DFT results

We ran r2SCAN + SOC on monoclinic K3Ac2InS6 [C2/m] and found that its r²SCAN bandgap including SOC is 2.38 eV.